When a C atom (bonded to 2 H, N and C; C-N 1.46 Å, C-C 1.52 Å; one of 3 alike) of intact adsorbed Hf(NEtMe)4 on OH-terminated amorphous SiO2 (4.1 OH nm⁻²) (coverage 0.69 × 10¹⁴ cm⁻²) is calculated with r2SCAN ΔSCF on r2SCAN+rVV10 geometries (remark: its lab check passed, but had no case like this; one small patch, and a learned potential made the glass; the surface is metastable, as it has a lower form; at best metastable, as a reacted form is lower), the core-level C 1s binding energy (from the vacuum level of the adsorbate-free surface, calibrated to one measured line) is 290.88 eV.
When a C atom (bonded to H and 2 C; one of 2 alike) of intact adsorbed thiophene on Mo(110) surface with a 1/2 ML (2×1) oxygen overlayer in threefold sites (coverage 0.89 × 10¹⁴ cm⁻²) is calculated with RPBE ΔSCF on r2SCAN+rVV10 geometries (remark: its lab check passed, but had no case like this), the core-level C 1s binding energy (from the Fermi level, calibrated to one measured line) is 284.43 eV.
When a C atom (bonded to 3 H and Si; one of 3 alike) of intact adsorbed SiMe3Cl on bare C54-TiSi2(001) (coverage 0.64 per nm²) is calculated with r2SCAN ΔSCF on r2SCAN+rVV10 geometries (remark: its lab check passed, but had no case like this; the thin slab distorts; the surface is metastable, as it has a lower form; at best metastable, as a reacted form is lower; a charge-transfer final state, so the main line may lie higher), the core-level C 1s binding energy (from the Fermi level, calibrated to one measured line) is 286.02 eV.
We ran PBEsol ΔSCF on r2SCAN+rVV10 geometries on a C atom (in C13H17HfO; bonded to 3 C and Hf) of the adsorbed product of the step O-H* + Hf(MeCp)2Me(OMe) → O-Hf(MeCp)2(OMe)* + CH4 on (0001)-oriented α-Al2O3 with its surface hydroxylated to 15.3 bridging OH per nm² (coverage 0.73 × 10¹⁴ cm⁻²) (remark: its lab check passed, but had no case like this; the product may have lower forms) and found that its core-level C 1s binding energy (from the vacuum level of the adsorbate-free surface, calibrated to one measured line) is 288.66 eV.
We ran HSE06 ΔSCF on r2SCAN+rVV10 geometries on a C atom (in C5HF6O2; bonded to 3 F and C; one of 2 alike) of reacted hexafluoroacetylacetone (enol) (split into C5HF6O2 (on Hf) and H (on O)) on OH-terminated amorphous HfO2 (6.7 OH nm⁻²) (coverage 0.84 × 10¹⁴ cm⁻²) (remark: its lab check passed, but had no case like this; one small patch, and a learned potential made the glass; other products may be lower) and found that its core-level C 1s binding energy (from the vacuum level of the adsorbate-free surface, calibrated to one measured line) is 297.20 eV.
When a C atom (in C5MoO5; bonded to O and Mo; one of 2 alike) of reacted Mo(CO)6 (split into C5MoO5 (on Al and Ru) and CO (on Al and Ru)) on pristine RuAl(110) (coverage 1.00 × 10¹⁴ cm⁻²) is calculated with RPBE ΔSCF on r2SCAN+rVV10 geometries (remark: its lab check passed, but had no case like this; other products may be lower), the core-level C 1s binding energy (from the Fermi level, calibrated to one measured line) is 285.56 eV.
When a C atom (in C10H24N3W; bonded to N and 3 C; one of 2 alike) of the adsorbed product of the step N-H* + W(NtBu)2(NMe2)2 → N-W(NtBu)2(NMe2)* + HNMe2 on β-Si3N4(0001) (6.0 NH2/nm², 6.0 NH/nm²) (coverage 0.67 × 10¹⁴ cm⁻²) is calculated with PBEsol ΔSCF on r2SCAN+rVV10 geometries (remark: its lab check passed, but had no case like this; the product may have lower forms), the core-level C 1s binding energy (from the vacuum level of the adsorbate-free surface, calibrated to one measured line) is 290.22 eV.
We ran PBEsol ΔSCF on r2SCAN+rVV10 geometries on a C atom (in C4H10NSi; bonded to 2 H, N and C; one of 2 alike) of reacted SiH3(NEt2) (split into C4H10NSi (on Ir) and 3 × H (on Ir)) on pristine iridium (111) substrate (coverage 0.98 × 10¹⁴ cm⁻²) (remark: its lab check passed, but had no case like this; other products may be lower; the hole is probably overscreened in this small cell; a charge-transfer final state, so the main line may lie higher) and found that its core-level C 1s binding energy (from the Fermi level, calibrated to one measured line) is 285.63 eV.
We ran r2SCAN ΔSCF on r2SCAN+rVV10 geometries on a C atom (in C2H6Al; bonded to 3 H and Al) of reacted AlMe3 (split into C2H6Al (on Al and N) and CH3 (on Al)) on pristine AlN(10-10) (coverage 1.08 × 10¹⁴ cm⁻²) (remark: its lab check passed, but had no case like this; other products may be lower) and found that its core-level C 1s binding energy (from the vacuum level of the adsorbate-free surface, calibrated to one measured line) is 288.66 eV.
When a C atom (in C6H16HfN2; bonded to 3 H and N; one of 2 alike) of the adsorbed product of the step O-H* + O-Hf(NEtMe)3* → (O)2Hf(NEtMe)2* + HNEtMe (earlier: Hf(NEtMe)4 binds at O-H and loses NEtMe as HNEtMe) on hydroxylated hexagonal La2O3(0001) surface at a coverage of 10.0 OH nm⁻² (coverage 0.83 × 10¹⁴ cm⁻²) is calculated with r2SCAN ΔSCF on r2SCAN+rVV10 geometries (remark: its lab check passed, but had no case like this; one of several forms of this termination; the surface is metastable, as it has a lower form; the product may have lower forms; a little less sure, as it converged slowly), the core-level C 1s binding energy (from the vacuum level of the adsorbate-free surface, calibrated to one measured line) is 289.05 eV.
We ran PBEsol ΔSCF on r2SCAN+rVV10 geometries on a C atom (in C3H7O; bonded to H, O and 2 C) of reacted acetone (turned into C3H7O (with H from the slab, on Si)) on H-terminated Si(100)-(2×1) (one H per dimer atom) (coverage 0.85 × 10¹⁴ cm⁻²) (remark: other products may be lower) and found that its core-level C 1s binding energy (from the vacuum level of the adsorbate-free surface, calibrated to one measured line) is 290.93 eV.
We ran PBEsol ΔSCF on r2SCAN+rVV10 geometries on a C atom (in C6H14NSi; bonded to 3 H and C; one of 4 alike) of reacted SiH3(NiPr2) (split into C6H14NSi (on Rh) and 3 × H (on Rh)) on pristine rhodium (111) substrate (coverage 1.01 × 10¹⁴ cm⁻²) (remark: its lab check passed, but had no case like this; other products may be lower; the hole is probably overscreened in this small cell; a charge-transfer final state, so the main line may lie higher) and found that its core-level C 1s binding energy (from the Fermi level, calibrated to one measured line) is 284.53 eV.
We ran PBEsol ΔSCF on r2SCAN+rVV10 geometries on a C atom (bonded to 3 H and C) of intact adsorbed acetic acid on clean monoclinic ZrO2(-111) slab (coverage 0.75 × 10¹⁴ cm⁻²) (remark: its lab check passed, but had no case like this; at best metastable, as a reacted form is lower) and found that its core-level C 1s binding energy (from the vacuum level of the adsorbate-free surface, calibrated to one measured line) is 290.22 eV.
We ran PBEsol ΔSCF on r2SCAN+rVV10 geometries on a C atom (in CO; bonded to O, and to Ru of the surface) of the adsorbed product of the step Ni(CO)4 → Ni(CO)3* + CO* on pristine ruthenium (0001) substrate (coverage 0.99 × 10¹⁴ cm⁻²) (remark: its lab check passed, but had no case like this; the product may have lower forms) and found that its core-level C 1s binding energy (from the Fermi level, calibrated to one measured line) is 285.62 eV.